Computed values

* cubic Li₂InSn (Fm-3m, no. 225), under 2 GPa: DFT (PBEsol) lattice parameter a 6.626 Å, mass density 5.648 g/cm^3, nearest-neighbor distance averaged over all atoms 2.869 Å
* cubic Sr₂MgReS₆ (Fm-3m, no. 225), relaxed from Fm-3m: DFT (PBE) lattice parameter a 9.630 Å, mass density 4.299 g/cm^3, nearest-neighbor distance averaged over all atoms 2.574 Å, shortest distance between rhenium and a neighbouring atom 2.352 Å
* monoclinic ordered In₀.₂₅Ga₀.₅Al₀.₂₅Sb₀.₅As₀.₅ (Cm, no. 8), under 1 GPa: DFT (PBE) lattice parameter a 14.20 Å, b 4.285 Å, unit cell dimension c 7.402 Å, mass density 5.047 g/cm^3, nearest-neighbor distance averaged over all atoms 2.550 Å, shortest bond length from Sb to its first coordination sphere 2.644 Å
* RhCu (P-6m2), -2% biaxial strain in the (0001) plane: DFT (PBEsol) lattice parameter a 2.571 Å, unit cell dimension c 4.325 Å, mass density 11.16 g/cm^3, nearest-neighbor distance averaged over all atoms 2.571 Å, shortest bond length from Rh to its first coordination sphere 2.571 Å, longest Rh bond length in the first coordination shell 2.623 Å
* SnSi2Ge3 (Imm2): DFT-LDA lattice parameter a 4.015 Å, b 12.03 Å, unit cell dimension c 5.683 Å, mass density 4.752 g/cm^3, nearest-neighbor distance averaged over all atoms 2.413 Å, shortest bond length from Si to its first coordination sphere 2.378 Å
* tetragonal CaMnSe₂ (I4₁/amd, no. 141): DFT (PBE) lattice parameter a 8.038 Å, unit cell dimension c 11.42 Å, mass density 4.553 g/cm^3, nearest-neighbor distance averaged over all atoms 2.795 Å
* monoclinic Nb₂VN₃ (Cm, no. 8): DFT (PBE) lattice parameter a 7.531 Å, b 2.907 Å, unit cell dimension c 5.743 Å, mass density 7.542 g/cm^3, nearest-neighbor distance averaged over all atoms 2.150 Å, lattice angle β of the conventional cell 102.5 deg
* tetragonal Cd₂ZnTe₃ (I-4m2, no. 119): DFT (PBEsol) lattice parameter a 4.486 Å, unit cell dimension c 19.11 Å, mass density 5.812 g/cm^3, nearest-neighbor distance averaged over all atoms 2.728 Å, shortest bond length from Te to its first coordination sphere 2.659 Å, longest Te bond length in the first coordination shell 2.802 Å